Simulation summary

oxygen vacancy close to the interface between amorphous Al2O3 and (-201) β-Ga2O3, 0.8 Å into the β-Ga2O3 from interface 2, at a site bonded to 3 Ga by r²SCAN (remark: one site in one model; includes a wider rearrangement of the stack; the same calculation in HSE06 missed its lab check) => (+2/0) trap energy level above the β-Ga2O3 valence band (E_T − E_V) 2.16 eV